DFT results

## orthorhombic VScF6 (space group Imma)
r2SCAN+U results
remark: the magnetic order is undecided
maximum magnetic moment on an individual atom: 1.55 μ_B
magnetic polarization J: 0.16 T
lowest energy among non-FM spin configurations, referenced to FM: 0.0 meV per magnetic atom

## orthorhombic AgHCl3 (space group Pnma)
DFT-r2SCAN results
maximum magnetic moment on an individual atom: 0.21 μ_B
magnetic polarization J: 0.00 T
absolute spin polarisation at the Fermi level: 0.0 %
lowest energy among non-FM spin configurations, referenced to FM: -7.1 meV per magnetic atom